[DFT-r2SCAN] Ca1 Ir1 Zn3 (space group P4/nmm, No. 129): bulk modulus K = 74 GPa
[DFT-r2SCAN] NbV4W5 (space group P4/mmm): bulk modulus K = 254 GPa
[DFT-r2SCAN] Mn2 Np1 (space group Fd-3m, No. 227): bulk modulus K = 67 GPa
[DFT-r2SCAN] YPdZn (space group P-62m): bulk modulus K = 96 GPa
[DFT-r2SCAN] Ba2 Cu3 O5 (space group Immm, No. 71): bulk modulus K = 112 GPa
[r²SCAN+rVV10] Ag2 In1 Mn1 Se4 (space group I-4, No. 82): bulk modulus K = 55 GPa
[DFT-r2SCAN] Cr1 Mo2 S4 (space group C2/c, No. 15): bulk modulus K = 95 GPa
[DFT-r2SCAN] Ca3 Ni3 Zn1 (space group Cmcm, No. 63): bulk modulus K = 60 GPa
[DFT-r2SCAN] Mg1 Y8 (space group Fmmm, No. 69): bulk modulus K = 39 GPa
[DFT-r2SCAN] Au2 Ir1 Mg8 (space group C2/m, No. 12): bulk modulus K = 65 GPa
[DFT-r2SCAN] Ba1 Ge1 Ir1 Sn1 (space group P4/nmm, No. 129): bulk modulus K = 60 GPa
[DFT-r2SCAN] Pd1 Rh3 Si2 (space group Pmc21, No. 26): bulk modulus K = 219 GPa